Computed values

r²SCAN+U gives AlMnBaF7 (space group C2/c) a density of 4.53 g/cm³ and an energy above competing phases of -5 meV/atom.
r²SCAN+rVV10 gives TeSe2O6 (space group Pa-3) a density of 4.16 g/cm³, an energy above competing phases of 100 meV/atom and a cohesive energy of 3.54 eV/atom.